Simulation summary

formula & system & functional & remark & intensity-weighted average harmonic wavenumber [cm-1] \\
\hline
hydroxylated α-cristobalite SiO2(101) (single silanols, 4.9 OH/nm²) & band of the umbrella of CH3 bonded to O (2 modes per cell) at the reacting site after the step O-Hf(OMe)3* → O-HfH(OMe)2* + H2C=O (earlier: Hf(OMe)4 monomer binds at O-H and loses OMe as MeOH), slab model with a cell area of 1.6 nm² & PBEsol & such values missed their lab check in r2SCAN+rVV10; another conformer than in r2SCAN+rVV10; the product may have lower forms & 1403 \\
amorphous Si3N4 with 4.3 NH2 and 4.3 NH per nm² & band of the antisymmetric Si-C stretch of CH3 bonded to Si (mixed with the rock of CH3 bonded to Si; the lower in wavenumber of 2 such; 2 modes per cell) at the reacting site after the step N-H* + SiMe3(NMe2) → N-SiMe3* + HNMe2, 1.2 nm² cell & rev-vdW-DF2 & such values missed their lab check in r2SCAN+rVV10; one small patch, and a learned potential made the glass; the product may have lower forms & 666 \\